Computed values

| Formula | Symmetry | System | Theory | Remark | Result |
|---|---|---|---|---|---|
| Ag1 Al6 Sr1 | P4/mmm | - | r²SCAN-L | - | E_form -0.18 eV per atom |
| Ca2In3GaTe8 | Pm | - | PET-OMat-S (machine-learned potential) | - | average volume per atom 34.6 Å3/atom |
| TiSn2O6 | P-31m | - | WC | - | E_form -2.03 eV per atom |
| Hg1 Mg1 Te2 | P-4m2 | - | DFT (LDA) | - | average volume per atom 32.7 Å3/atom |
| Cs1 Ga1 H1 P1 | P3m1 | - | r²SCAN+D4 | without LO-TO splitting | highest phonon wavenumber at q = 0 (without LO–TO splitting) 1681 1/cm |
| F2 I2 Pd1 Rb2 | Pmm2 | - | LAK | doubtful: it includes the strain energy of another functional's geometry | E_form -1.86 eV per atom |
| C2 N3 Ti5 | P-6m2 | - | DFT-r2SCAN | - | electronic DOS in a window of about ±0.2 eV centered on the Fermi energy 0.707 states/eV per atom |
| Ca2 La4 N1 O1 Pb2 | I4/mmm | - | DFT-HSE06 | - | E_form -1.27 eV per atom |
| Br1 Cl3 Cs1 I2 Rb1 Sn1 | C2 | - | SevenNet-0 (machine-learned potential) | doubtful: the cell and its end members may not have kept one structure | ΔH_mix relative to Cs2SnBrCl3I2 (Fmm2) and Rb2SnBrCl3I2 (Fmm2) -3.047 meV/atom |
| Mg1 Rh2 W1 | Cmmm | - | r²SCAN+rVV10 | - | electronic DOS in a window of about ±0.4 eV centered on the Fermi energy 0.567 states/eV per atom |
| Cu1 Ir2 Zn5 | I4/mmm | on the lattice of Ni2CuZn5 | DFT-r2SCAN | - | computed E_gap 0.00 eV |
| Mg1 N1 Zr3 | Pmmm | -2.4% uniaxial strain along [100] | MN15-L | - | electronic DOS in a window of about ±0.2 eV centered on the Fermi energy 0.607 states/eV per atom |